DFT-PBE predicts that a Bi dopant on a Zr site (Bi_Zr) in tetragonal hafnium zirconate in P-4m2, No. 115 (sublattice concentration 1/4) has a net magnetic moment of the simulation cell (spin only) of 0.999 μB and a largest local magnetic moment (spin contribution) of 0.167 μB.
DFT-PBEsol predicts that a neutral Cl vacancy (V_Cl) in a sheet of LuInAsCl (36-atom host supercell) has a net magnetic moment of the simulation cell (spin only) of 1 μB and a largest local magnetic moment (spin contribution) of 0.044 μB.
DFT-PBE gives a neutral S vacancy (V_S) in rhombohedral NaCrSSe in R3m, No. 160 (28-atom host supercell) a net magnetic moment of the simulation cell (spin only) of 23 μB and a largest local magnetic moment (spin contribution) of 3.077 μB.
DFT (LDA) predicts that Cl substituting for S (site 5 of 5) in Zr3TiS5Se3 in P3m1 (6.67% Cl) (remark: doubtful) has a net magnetic moment of the simulation cell (spin only) of 0.000 μB and a largest local magnetic moment (spin contribution) of 0.000 μB.
TPSS predicts that a Ta dopant on a Sn site (Ta_Sn) in orthorhombic SnGeSi2O8 in Immm, No. 71 (sublattice concentration 1/4) has a net magnetic moment of the simulation cell (spin only) of 0.926 μB and a largest local magnetic moment (spin contribution) of 0.585 μB.
DFT-PBEsol gives a neutral Te vacancy (V_Te) in rhombohedral PbSnSeTe in R3m, No. 160 (28-atom host supercell) (remark: doubtful) a net magnetic moment of the simulation cell (spin only) of 0.241 μB and a largest local magnetic moment (spin contribution) of 0.008 μB.
hybrid DFT (HSE06) predicts that neutral interstitial Li (Li_i) in 3C-germanium carbide (32-atom host supercell) (remark: doubtful) has a net magnetic moment of the simulation cell (spin only) of 0.250 μB and a largest local magnetic moment (spin contribution) of 0.007 μB.
DFT-PBEsol predicts that neutral antisite Ti on the Sr sublattice (Ti_Sr) in cubic strontium titanium oxide in Pm-3m, No. 221 (35-atom host supercell) (remark: doubtful: the moment doesn't fit the electron count, so bands are partly filled on this k-mesh) has a net magnetic moment of the simulation cell (spin only) of 1.778 μB and a largest local magnetic moment (spin contribution) of 1.424 μB.
PBE+U+D3(BJ) predicts that an Al dopant on a Mg site (Al_Mg) (site 1 of 3) in wadsleyite (dimagnesium silicate) in Imma, No. 74 (sublattice concentration 1/8) has a net magnetic moment of the simulation cell (spin only) of 1 μB and a largest local magnetic moment (spin contribution) of 0.262 μB.
DFT-PBEsol predicts that an In dopant on a Ti site (In_Ti) (site 1 of 2) in tetragonal BST 50/50 in P4mm, No. 99 (sublattice concentration 1/8) (remark: doubtful) has a net magnetic moment of the simulation cell (spin only) of 0.284 μB and a largest local magnetic moment (spin contribution) of 0.020 μB.
DFT (LDA) predicts that a neutral Na vacancy (V_Na) in trigonal K2NaCl3 in P-3m1, No. 164 (24-atom supercell under -1.2% (0001) biaxial strain ({111} of the parent cubic lattice)) has a net magnetic moment of the simulation cell (spin only) of 0.994 μB and a largest local magnetic moment (spin contribution) of 0.149 μB.
DFT (LDA) predicts that Se substituting for N (site 3 of 4) in GeSi2N4 in P21/m (1 in 16) (remark: doubtful: the moment doesn't fit the electron count, so bands are partly filled on this k-mesh) has a net magnetic moment of the simulation cell (spin only) of 0.829 μB and a largest local magnetic moment (spin contribution) of 0.210 μB.
DFT-PBE gives a neutral Si vacancy (V_Si) (site 2 of 2) in tetragonal GeSi5N8 in I-4, No. 82 (28-atom host supercell) a net magnetic moment of the simulation cell (spin only) of 4 μB and a largest local magnetic moment (spin contribution) of 0.231 μB.
DFT-PBE predicts that a neutral Al vacancy (V_Al) (site 1 of 2) in monoclinic Ga3AlN4 in Cm, No. 8 (32-atom host supercell) has a net magnetic moment of the simulation cell (spin only) of 3.001 μB and a largest local magnetic moment (spin contribution) of 0.489 μB.
DFT-PBE predicts that I substituting for Te in a sheet of Sb2Se2Te (under +1.5% of biaxial strain in its plane, 1 in 7) (remark: doubtful) has a net magnetic moment of the simulation cell (spin only) of 0.353 μB and a largest local magnetic moment (spin contribution) of 0.014 μB.
DFT-PBEsol predicts that a neutral Sc vacancy in zinc-blende ScN in F-43m (32-atom cell) has a net magnetic moment of the simulation cell (spin only) of 3 μB and a largest local magnetic moment (spin contribution) of 0.436 μB.
DFT (r2SCAN) predicts that a Te dopant on a Cl site (Te_Cl) in cubic calcium dichloride in Fm-3m, No. 225 (sublattice concentration 1/32) has a net magnetic moment of the simulation cell (spin only) of 0.997 μB and a largest local magnetic moment (spin contribution) of 0.399 μB.
LAK predicts that a P dopant on a Se site (P_Se) in rhombohedral Sn2SeO3 in R-3m, No. 166 (sublattice concentration 1/4) has a net magnetic moment of the simulation cell (spin only) of 1 μB and a largest local magnetic moment (spin contribution) of 0.352 μB.
DFT-PBE gives a Bi dopant on a Mg site (Bi_Mg) in tetragonal KMgAs in P4/nmm, No. 129 (sublattice concentration 1/8) (remark: doubtful: the moment doesn't fit the electron count, so bands are partly filled on this k-mesh) a net magnetic moment of the simulation cell (spin only) of 0.702 μB and a largest local magnetic moment (spin contribution) of 0.150 μB.
DFT-PBE gives a N dopant on a S site (N_S) (site 3 of 3) in rhombohedral Cd4S3Se in R3m, No. 160 (sublattice concentration 1/12) (remark: doubtful) a net magnetic moment of the simulation cell (spin only) of 0.456 μB and a largest local magnetic moment (spin contribution) of 0.067 μB.
DFT-PBEsol predicts that a N dopant on an O site (N_O) (site 2 of 3) in theta-aluminium oxide (sublattice concentration 1/18) has a net magnetic moment of the simulation cell (spin only) of 1 μB.
DFT (r2SCAN) gives a neutral O vacancy (V_O) (site 4 of 4) in monoclinic Ti3GeO8 in P2/m, No. 10 (48-atom host supercell) a net magnetic moment of the simulation cell (spin only) of 0.000 μB and a largest local magnetic moment (spin contribution) of 0.254 μB.
DFT-PBE predicts that a Se dopant on an As site (Se_As) (site 4 of 4) in monoclinic In2Al3As4Sb in Cm, No. 8 (sublattice concentration 1/12) (remark: doubtful) has a net magnetic moment of the simulation cell (spin only) of 0.105 μB and a largest local magnetic moment (spin contribution) of 0.006 μB.
DFT-PBEsol gives an Al dopant on a Si site (Al_Si) (site 3 of 4) in monoclinic silicon dioxide in C2, No. 5 (Al doping level: 12.5%) a net magnetic moment of the simulation cell (spin only) of 1 μB and a largest local magnetic moment (spin contribution) of 0.229 μB.
DFT (r2SCAN) predicts that a neutral Sn vacancy in SnSi7 in P-43m (32-atom cell) has a net magnetic moment of the simulation cell (spin only) of 2 μB and a largest local magnetic moment (spin contribution) of 0.146 μB.
revPBE gives an Y dopant on a Hf site (Y_Hf) in tetragonal hafnium dioxide in P4_2/nmc, No. 137 (sublattice concentration 1/8) a net magnetic moment of the simulation cell (spin only) of 0.997 μB and a largest local magnetic moment (spin contribution) of 0.080 μB.
DFT-PBE gives a neutral O vacancy (Vac_O) (next to 1 V) in orthorhombic HfVO4 in Pmn2_1, No. 31 (24-atom host supercell) (remark: doubtful: a label or description may not fit the structure that was computed) a net magnetic moment of the simulation cell (spin only) of 6 μB and a largest local magnetic moment (spin contribution) of 1.692 μB.
DFT-PBEsol gives a neutral As vacancy (V_As) (site 1 of 4) in monoclinic Ga5PAs4 in Cm, No. 8 (30-atom host supercell) (remark: doubtful) a net magnetic moment of the simulation cell (spin only) of 0.241 μB and a largest local magnetic moment (spin contribution) of 0.019 μB.
revPBE+D3(BJ) predicts that a Bi dopant on a Se site (Bi_Se) (site 1 of 2) in epsilon-indium(II) selenide (Bi doping level: 6.25%) (remark: doubtful) has a net magnetic moment of the simulation cell (spin only) of 0.001 μB and a largest local magnetic moment (spin contribution) of 0.000 μB.
mBJ gives V substituting for Ti in MgTiN2 in Pnma (12.5% V) a net magnetic moment of the simulation cell (spin only) of 1 μB and a largest local magnetic moment (spin contribution) of 0.841 μB.
DFT (LDA) predicts that Cl substituting for O in tetragonal BaO2 in I4/mmm (6.25% Cl) has a net magnetic moment of the simulation cell (spin only) of 1 μB and a largest local magnetic moment (spin contribution) of 0.238 μB.
hybrid DFT (HSE06) gives a neutral P vacancy (V_P) (4-fold site) in rhombohedral KCd4P3 in R-3m, No. 166 (biaxially strained by -3% in the (0001) plane, cell of 32 atoms) (remark: doubtful) a net magnetic moment of the simulation cell (spin only) of 0.500 μB and a largest local magnetic moment (spin contribution) of 0.028 μB.